First-principles data

Crystal	Symmetry	Case	Functional	Result
MnMoTeO₆	P2₁2₁2	-	HSE	calculated band gap E_g 3.11 eV
EuB2O4	C2/c	-	r²SCAN	bulk modulus K 76 GPa
Ti₅W₃B₄N₄	Amm2	-	r²SCAN	D_calc 9.26 g cm⁻³; E_coh 6.91 eV/atom; N(E_F) 0.36 per eV per atom
HfMn₂Si₂	Pbcm	-	r²SCAN	cell volume per atom 13.8 A^3/atom
Sc3Al(BO3)4	R32	-	GGA-PBE	cell volume per atom 10.0 A^3/atom
LuAuTe₂	C2/m	-	r2SCAN+rVV10	cell volume per atom 34.3 A^3/atom
Au₃In(CN)₆	P3̄1m	-	r2SCANh	formation energy 0.28 eV/atom
hexagonal zinc metatitanate	-	species: Si, start: crystal	r2SCAN+U	weight gain in the first step of silicon uptake 4.4 %